First-principles data

Calculations on ScBiFe2O6 (R3) with PBEsol yield an electronic DOS g(EF) of 0.578 states/eV per atom, a spin polarisation in the vicinity of the Fermi level of -100 % and a maximum atom-resolved spin moment of 3.561 Bohr magnetons.
Calculations on ordered NiP0.5As0.5 (C2/m) with PBE yield an electronic DOS g(EF) of 0.434 states/eV per atom.
With PBEsol, we obtain for CrMoCN (P3m1) an electronic DOS g(EF) of 0.739 states/eV per atom, a mean magnitude of the group velocity on the Fermi surface of 2.189 10⁵ m/s, a spin polarisation in the vicinity of the Fermi level of 49.58 % and a maximum atom-resolved spin moment of 0.730 Bohr magnetons.
With PBE, we obtain for ordered W0.5Mo0.5O3 (P4/mmm) an electronic DOS g(EF) of 0.047 states/eV per atom, a Hill-averaged shear modulus GH of 120.5 GPa, an aggregate Young's modulus Y (VRH) of 306.0 GPa, a second-order elastic constant C11 of 577.6 GPa, a second-order elastic constant C12 of 44.88 GPa and a second-order elastic constant C13 of 44.84 GPa.